formula	symmetry	system	method	remark	result
surface reaction SiH₃OC(CH₃)(CHC(CH₃)(O))_ads → acac_ads + SiH₃_ads on Mo(321)	-	acac: acetylacetonate	optB88-vdW//rev-vdW-DF2	the same calculation in rev-vdW-DF2 missed its lab check; it probably has a faster way to split	saddle-point energy with respect to the gaseous reactant -3.85 eV
ZrF₄ in its bulk form	C2/c	etch reaction ZrF4(s) + C2H6(g) → ZrF3(C2H5)(g) + HF(g)	HSE06-D3(BJ)//r2SCAN+rVV10	only r2SCAN+rVV10 has a lab check's verdict	overall reaction energy per atom removed 4.61 eV
Al₂O₃ on the As-terminated GaAs(001) surface	-	Ga atom (bonded to 4 As at 2.45 to 2.46 Å; 8.2 Å into the GaAs from the interface) in a stack	PBEsol ΔSCF on HSE06 geometries	atoms' shifts narrowly missed their lab check; one small model of the interface	ΔE_B(Ga 2p) referenced to the average line position inside the GaAs 0.01 eV; initial-state (IS) term of the Ga 2p core-level shift (CLS) with the mean line inside the GaAs set to zero 0.01 eV; final-state part of the Ga 2p CLS (vs. GaAs interior mean) 0.00 eV
amorphous Ta₂O₅ surface bearing 4.7 OH groups per nm²	-	reaction O-H* + MoF6 → O-MoF5* + HF, surface cell area 1.27 nm², p = 10 Pa	transition-state theory on rev-vdW-DF2//r2SCAN+rVV10	not checked against measurements; one patch of a glass that a learned potential made; other bonds change too; the slab has a lower form	Arrhenius desorption energy E_des of the gaseous product, T = 250 °C 0.37 eV; log10[k_des(product) (s⁻¹)] at 250 °C 12.0
amorphous WO3 with 4.1 OH per nm² (a model of tungsten's native oxide)	-	reaction O-H* + Hf(MeCp)2Me2 → O-Hf(MeCp)2Me* + CH4 (Hf(MeCp)2Me2 = dimethylbis(methylcyclopentadienyl)hafnium), 1.46 nm² cell	optB88-vdW//r2SCAN+rVV10	r2SCAN+rVV10 missed its lab check on barriers; one patch of a glass that a learned potential made	activation energy from the adsorbed state 0.31 eV; E_TS relative to the separated reactants -0.87 eV
α-cristobalite SiO₂(101) with 4.9 Q³ silanols/nm²	-	Si atom (in Cl2Si; bonded to 2 Cl, and to O and Si of the surface) of reacted SiCl2 (turned into Cl2HOSi (with OH from the slab, on Si)), adsorbed at a surface density of 0.61 × 10¹⁴ per cm²	r2SCAN+rVV10	other products may be lower	min. Si-Cl bond distance 2.04 Å; longest Si–Cl bond 2.05 Å; d(Si–O_surf) 1.63 Å; d(Si_ads–Si_surf) 2.33 Å; Δz above the uppermost heavy atom of the adsorbate-free surface 0.8 Å
CH₂CCH on Ru/Si-terminated RuSi(110) (CsCl prototype)	-	-	optB88-vdW//rev-vdW-DF2	the same calculation in rev-vdW-DF2 missed its lab check	formation energy referenced to gas-phase CH₄ and H₂ 3.70 eV
gas-phase reaction Rh(allyl)(chd) → Rh(chd) + allyl	-	chd: 1,3-cyclohexadiene	a collision-limit estimate on r2SCAN-D4//PBE0-D3(BJ)	not checked against measurements; a structure keeps a stray imaginary mode	log10(k∞,max/s⁻¹) at 200 °C -17.4; log10(k∞,max/s⁻¹) at 300 °C -10.8; log10(k∞,max/s⁻¹) at 400 °C -6.2
reaction Ir(MeCp)(chd)* + O* → Ir(cyclo[C(CH2)CHCHCHCH])(chd)* + OH* on Ir(111) precovered with 5.0 O per nm²	-	1.61 nm² cell, chd: 1,3-cyclohexadiene	optB88-vdW//rev-vdW-DF2	the same calculation in rev-vdW-DF2 missed its lab check on clean surfaces' barriers; the clean surface's cell may differ in width	change in apparent activation energy relative to the clean surface, both measured from the gas phase 0.35 eV
β-Ga2O3	C2/m	Li on Ga's site, on the Ga site with 6 O neighbours at a mean 2.00 Å, net spin 1 μB at charge -1 and 0 μB at charge -2, in a metastable form at charge -1	DD-r2SCAN	the carrier changes its orbital on the way; the host also self-traps holes; from an extrapolated curve; such barriers missed their lab check, and real ones can be far lower	classical barrier for hole capture at charge state -2 (configuration-coordinate diagram) 0.22 eV
Al₂O₃ on the In-terminated InAs(001) surface	-	mean line of the regular O atoms inside the amorphous Al2O3 in a stack	HSE06 ΔSCF	one small model of the interface	E_B(O 1s) vs. InAs VBM, calibrated on one measured line 530.47 eV
SiO₂-covered Si₃N₄	-	Si atom (bonded to 1 O at 1.61 Å, 2 N at 1.67 to 1.80 Å and 1 Cl at 2.02 Å; bonded to the added Cl; 0.8 Å into the amorphous Si3N4 from the interface) at a Si dangling bond (backed by two N and one O) with added Cl (charge 0; 0.1 Å into the amorphous SiO2 from the interface) in a stack	HSE06 ΔSCF	atoms' shifts narrowly missed their lab check; one small model of the interface; the frozen core made Si's shifts 12% too large in test molecules	E_B − ⟨E_B⟩ for Si 2p (average taken inside the amorphous Si₃N₄ without the defect) 0.69 eV
gas-phase addition of H₂O to WO₂Cl₂ to form WO(OH)₂Cl₂	-	-	ωB97X-D3(BJ)	-	H···O distance for the cleaved bond in the product 4.17 Å; Mayer bond order (MBO) of the cleaved H–O bond in the product 0.00; W-O distance in the product (new bond) 1.87 Å; Mayer bond order of the product's new tungsten–oxygen bond 1.20; H-O distance in the product (new bond) 0.96 Å; Mayer bond order of the product's new hydrogen–oxygen bond 0.93
CH₃CH(CH₃)NH_ads → CH₃CH(CH₃)N_ads + H_ads on aluminum-terminated theta-phase CuAl₂(001)	-	-	harmonic transition-state theory on rev-vdW-DF2	this method missed its lab check on barriers	200 °C forward rate constant, log10(k/s⁻¹) 2.2; 300 °C forward rate constant, log10(k/s⁻¹) 4.1; 400 °C forward rate constant, log10(k/s⁻¹) 5.5; lg(k_rev/s⁻¹) at 300 °C, site-normalised, unit coverages 1.1
thermal ALD of Mo₃Si on Si-terminated Mo₃Si(110) using MoO₂Cl₂ and then SiH₂Cl₂	-	doses: 10 Pa for 2 s then 100 Pa for 10 s, with 5 s purges	a mean-field microkinetic model on optB88-vdW//rev-vdW-DF2 (worse than guessing on published processes)	this model missed its lab check; some by-products' volatility is assumed; saturation is unsure, as dense layers rebuild the surface; no growth of Mo3Si, with solid SiO2 favoured; that may be false, as this functional puts deposition too far uphill; not yet steady	net Mo growth per cycle at 100 °C 0.0076 atoms/nm²; net Si growth per cycle at 100 °C 0.015 atoms/nm²
twin boundary on the (314) plane of β-Sn	-	-	r²SCAN	r2SCAN puts another bulk phase lower; a lower structure may exist; may depend on the cell's size	largest cavity radius, center to nearest nucleus 2.67 Å